First-principles data

[PBEsol ΔSCF on HSE06 geometries] nitrided Si(001)/SiO2 stack, N atom (bonded to 3 Si at 1.75 to 1.78 Å; 3.4 Å from the defect's centre; 2.1 Å into the amorphous SiO2 from the interface) at a Si dangling bond (backed by three Si, a centre of the Pb family) (charge 0; spin moment 1 μB; 1.0 Å into the Si from the interface) in a stack (remark: atoms' shifts narrowly missed their lab check; one small model of the interface; the mean of any spin-split line): core-level N 1s binding energy (from the valence band maximum of Si, calibrated to one measured line) = 398.24 eV
[transition-state theory on r²SCAN-D4//PBE0-D3(BJ)] gas-phase reaction Ti(C5Me5)Et3 → Ti(C5Me5)HEt2 + C2H4 (remark: not checked against measurements): log10 of the high-pressure rate constant in s⁻¹ (200 °C) = -2.6, log10 of the high-pressure rate constant in s⁻¹ (300 °C) = 0.1, log10 of the high-pressure rate constant in s⁻¹ (400 °C) = 2.0
[RPBE//rev-vdW-DF2] the reaction CH3C(CH3)NH* → CH3C(CH3)N* + H* on Mo(321): activation barrier from the adsorbed reactant = 1.10 eV, energy of the transition state relative to the gas-phase reactant = -0.32 eV
[r²SCAN+rVV10 + SOC] substitutional Ag on the B site (Ag_B) in freestanding monolayer h-BN (remark: such values missed their lab check): transition level above valence band (+1/0) = -0.68 eV, transition level relative to the vacuum level (+1/0) = -6.72 eV, transition level above valence band (0/-1) = 2.80 eV, transition level relative to the vacuum level (0/-1) = -3.24 eV, transition level above valence band (-1/-2) = 5.34 eV, transition level relative to the vacuum level (-1/-2) = -0.70 eV
[HSE06 ΔSCF on r²SCAN geometries] amorphous oxide with a metal composition of In:Ga:Zn = 4:2:3, O atom (neighbours Ga at 1.93 Å (which has 4 O), Zn at 1.94 Å (3 O), Zn at 2.00 Å (4 O), Zn at 2.16 Å (4 O); 2.61 Å from the defect) at an O vacancy (charge +2; the missing O was bonded to 2 In and 2 Zn; nearest metals Zn at 2.3 Å, In at 2.5 Å, Zn at 2.6 Å, In at 3.1 Å and In at 3.3 Å) (remark: not checked against measurements; a learned potential made the glass; without the cell's charged background, about 0.2 eV higher per unit of positive charge): core-level O 1s binding-energy shift (relative to its element's mean in the defect-free film) = 0.62 eV
[HSE06] HfO2/nitrided SiO2/Si(001), N atom (bonded to 1 Si at 1.70 Å and 2 Hf at 2.04 to 2.05 Å; 0.2 Å into the amorphous SiO2 from the SiO2/HfO2 interface nearest the channel's lower face) in a stack (remark: one small model of the interface): intrinsic-atomic-orbital (IAO) charge of N (ground state) = -1.01 e
[PBEsol ΔSCF on r²SCAN geometries] diamond cubic Si (Fd-3m), Ga on Si's site next to Te on Si's site, charge +1, atom: Ga with 3 Si at 2.36 Å and 1 Te at 2.72 Å, part of the defect (remark: such values missed their lab check, which had only other elements; one k-point can split like atoms by about 0.3 eV): core-level Ga 2p binding-energy shift (relative to Ga on Si's site at charge -1) = 1.14 eV
[transition-state theory on rev-vdW-DF2//r²SCAN+rVV10] amorphous Si2N2O (1.7 NH2/nm², 3.4 OH/nm², 3.4 NH/nm²), MoCl5 adsorbed on a full inhibitor layer of (dimethylamino)trimethylsilane (bound by SiMe3(NMe2) + H* → SiC3H9* + C2H7N; 2.5 per nm²), 1.18 nm² cell (remark: not checked against measurements; one patch of a glass that a learned potential made; the slab has a lower form; with estimated vibrations): log10 of the rate constant of molecular desorption in s⁻¹ (250 °C) = 12.8
[r²SCAN] In-doped monoclinic ZrO2 (P21/c) with In on 6.25% of cation sites and charge-compensating vacancies on 1.56% of O sites, clamped to the polar phase's (001) plane at +2% biaxial strain, in its own lowest orientation, one quasi-random Zr30In2O63 cell (remark: not checked against measurements): mean static permittivity (at fixed strain) = 19.7, static permittivity normal to the film (at fixed strain, with its long axis in the film's plane and its twofold axis in the film's plane) = 22.2, mean optical permittivity = 4.78, lowest principal static permittivity (at fixed strain) = 16.6, middle principal static permittivity (at fixed strain) = 20.4, highest principal static permittivity (at fixed strain) = 22.2
[r²SCAN+rVV10] one Al atom on a perfect, vacancy-free 1H-MoTe2 ML sheet (freestanding), at the transition state for passing through: deformation energy of the sheet = 2.97 eV
[r²SCAN] the Σ3 (44-5)/(-2-27)[1-10] asymmetric tilt grain boundary in bcc W: shortest W-W distance = 2.54 Å
[r²SCAN+rVV10//rev-vdW-DF2] (10-11) hexagonal Al5 W1 surface (P6322), outer planes as cut: Al/Al/W/Al at depths of 0.0/0.3/0.6/1.0 Å (remark: not checked against measurements): work function = 4.19 eV
[HSE06] O vacancy near the interface of orthorhombic Hf0.5Zr0.5O2(100) on amorphous SiO2, 1.8 Å into the amorphous SiO2 from interface 1, total charge 0, reaction: Si-Si + H2 → Si-H + H-Si (remark: one path at one site in one model; may include a change elsewhere in the stack; not checked against measurements): forward barrier = 2.36 eV
[harmonic transition-state theory on optB88-vdW//rev-vdW-DF2] the reaction Ti(N(CH3)2)(NH2)(Cp)* + H* → Ti(NH2)(Cp)* + HN(CH3)2* on N/Ti-terminated TiN(100) (remark: the same calculation in rev-vdW-DF2 missed its lab check on barriers; the saddle is only one stage's, and another may be higher; DFT didn't follow the whole path): log10 of the forward rate constant in s⁻¹ (200 °C, per site at unit coverages) = -3.7, log10 of the forward rate constant in s⁻¹ (300 °C, per site at unit coverages) = -0.8, log10 of the forward rate constant in s⁻¹ (400 °C, per site at unit coverages) = 1.2, log10 of the backward rate constant in s⁻¹ (300 °C, per site at unit coverages) = 3.4
[scalar-relativistic r²SCAN] an isolated pair of neutral Si and Y atoms, lowest electronic state found, positive if the Y end is positive: dipole moment (1.1 Å apart) = 3.48 D, dipole moment (1.2 Å apart) = 3.74 D, dipole moment (1.3 Å apart) = 1.82 D, dipole moment (1.4 Å apart) = 2.04 D, dipole moment (1.5 Å apart) = 2.03 D, dipole moment (1.6 Å apart) = 1.60 D
[PBEsol ΔSCF on r²SCAN+rVV10 geometries] bare (-111) surface of monoclinic HfO2, surface Hf atom (bonded to 6 O, and to S of the adsorbate; 1.3 Å below the adsorbate-free surface's top heavy atom) beside reacted EtSH (split into C2H5S (on Hf) and H (on O)), coverage 0.76 per nm² (remark: its lab check passed, but had no case like this; its calibration, in a metal, may not carry over; other products may be lower; less sure for a transition metal in a compound): core-level Hf 4f7/2 binding energy (from the vacuum level of the adsorbate-free surface, calibrated to one measured line) = 21.06 eV